Calculated properties

gaseous Mg(SiH3)Cl, name: chloro(silyl)magnesium by binary-encounter-Bethe (BEB) theory on G0W0 levels//ωB97X-D3(BJ) (remark: not checked against measurements) => 70 eV total electron ionisation (EI) cross-section 11.3 Å², 100 eV total electron ionisation (EI) cross-section 10.3 Å², 200 eV total electron ionisation (EI) cross-section 7.53 Å², 500 eV total electron ionisation (EI) cross-section 4.13 Å², 1000 eV total electron ionisation (EI) cross-section 2.43 Å²
gaseous Co(CF3)(CO)3, name: tricarbonyl(trifluoromethyl)cobalt by binary-encounter-Bethe (BEB) theory on G0W0 levels//ωB97X-D3(BJ) (remark: not checked against measurements; a ground state's spin is unsure) => 70 eV total electron ionisation (EI) cross-section 16.9 Å², 100 eV total electron ionisation (EI) cross-section 17.9 Å², 200 eV total electron ionisation (EI) cross-section 16.2 Å², 500 eV total electron ionisation (EI) cross-section 10.8 Å², 1000 eV total electron ionisation (EI) cross-section 6.88 Å²
gaseous As(OMe)2, name: dimethoxoarsenic by binary-encounter-Bethe (BEB) theory on G0W0 levels//ωB97X-D3(BJ) (remark: not checked against measurements) => 70 eV total electron ionisation (EI) cross-section 13.3 Å², 100 eV total electron ionisation (EI) cross-section 13.1 Å², 200 eV total electron ionisation (EI) cross-section 10.5 Å², 500 eV total electron ionisation (EI) cross-section 6.25 Å², 1000 eV total electron ionisation (EI) cross-section 3.80 Å²
gaseous LaCl2(NHMe), name: dichloro(methylamido)lanthanum by binary-encounter-Bethe (BEB) theory on G0W0 levels//ωB97X-D3(BJ) (remark: not checked against measurements) => 70 eV total electron ionisation (EI) cross-section 18.7 Å², 100 eV total electron ionisation (EI) cross-section 17.8 Å², 200 eV total electron ionisation (EI) cross-section 13.8 Å², 500 eV total electron ionisation (EI) cross-section 7.88 Å², 1000 eV total electron ionisation (EI) cross-section 4.73 Å²
gaseous TaFCl, name: chlorofluorotantalum by binary-encounter-Bethe (BEB) theory on G0W0 levels//ωB97X-D3(BJ) (remark: not checked against measurements; a ground state's spin is unsure) => 70 eV total electron ionisation (EI) cross-section 9.97 Å², 100 eV total electron ionisation (EI) cross-section 9.67 Å², 200 eV total electron ionisation (EI) cross-section 7.72 Å², 500 eV total electron ionisation (EI) cross-section 4.58 Å², 1000 eV total electron ionisation (EI) cross-section 2.80 Å²
gaseous RuH3, name: ruthenium trihydride by binary-encounter-Bethe (BEB) theory on G0W0 levels//ωB97X-D3(BJ) (remark: not checked against measurements) => 70 eV total electron ionisation (EI) cross-section 8.26 Å², 100 eV total electron ionisation (EI) cross-section 7.95 Å², 200 eV total electron ionisation (EI) cross-section 6.30 Å², 500 eV total electron ionisation (EI) cross-section 3.72 Å², 1000 eV total electron ionisation (EI) cross-section 2.26 Å²
gaseous In(CF3), name: (trifluoromethyl)indium by binary-encounter-Bethe (BEB) theory on G0W0 levels//ωB97X-D3(BJ) (remark: not checked against measurements) => 70 eV total electron ionisation (EI) cross-section 9.19 Å², 100 eV total electron ionisation (EI) cross-section 9.60 Å², 200 eV total electron ionisation (EI) cross-section 8.61 Å², 500 eV total electron ionisation (EI) cross-section 5.65 Å², 1000 eV total electron ionisation (EI) cross-section 3.60 Å²
gaseous LaH(vinyl)2, name: hydridodivinyllanthanum by binary-encounter-Bethe (BEB) theory on G0W0 levels//ωB97X-D3(BJ) (remark: not checked against measurements) => 70 eV total electron ionisation (EI) cross-section 18.2 Å², 100 eV total electron ionisation (EI) cross-section 17.2 Å², 200 eV total electron ionisation (EI) cross-section 13.1 Å², 500 eV total electron ionisation (EI) cross-section 7.45 Å², 1000 eV total electron ionisation (EI) cross-section 4.46 Å²